With rev-vdW-DF2//r2SCAN+rVV10, we obtain for the reaction O-SiH3* + N2H4 → O-SiH2(NHNH2)* + H2 (co-reactant's ligand exchange; following O-H* + SiH3(NiPr2) → O-SiH3* + HNiPr2; the grafted Si is bonded to one O of the surface) on α-cristobalite SiO2(101) surface with a single-silanol density of 4.9 nm⁻² (periodic surface cell, 1.63 nm²) (remark: r2SCAN+rVV10 missed its lab check on barriers; a higher saddle may lie on the way) an activation barrier from the adsorbed state of 1.39 eV, an apparent activation energy (TS relative to the separated reactants) of 0.46 eV and an E_a,rev (from adsorbed products) of 1.42 eV.

With r2SCAN+rVV10, we obtain for the etch step H2O2(g) → H2O (near the surface, with no covalent bond to it) + O (on the site's own Si and its neighbour Si), with the surface's Si-Si (the named bond) parted (the first reaction of H2O2 near the Si-Si dimer bond of (*Si)2(*SiH)Si(OH)) on H-terminated Si(100)-(2×1), one H per dimer atom (1.18 nm^2 surface supercell) (remark: this method missed its lab check on barriers; another bond may react more easily) an intrinsic activation energy (relative to the adsorbed reactant) of 0.61 eV, an energy of the transition state relative to the isolated reactants of 0.19 eV and an energy barrier for the back reaction of 5.99 eV.

Calculations on the etch step (*Ge)2(*SiH)Ge(OH) + H2O(g) + H2O(g) → (*Ge)2Ge(OH)2 + *SiH2 + H2O(g) (H2O breaking the Ge-Si dimer bond, with a second H2O as the proton's relay) on Si0.5Ge0.5(100)-(2×1), with one H on each dimer atom (1.22 nm² cell) with ωB97M-V//r2SCAN+rVV10 (remark: r2SCAN+rVV10 missed its lab check on barriers; a higher saddle may lie on the way; a lower path may exist; one random arrangement of the alloy; the saddle covers only part of the step) yield an intrinsic activation energy (relative to the adsorbed reactant) of 1.56 eV, an energy of the transition state relative to the isolated reactants of 0.70 eV and a reverse activation barrier relative to the adsorbed products of 1.42 eV.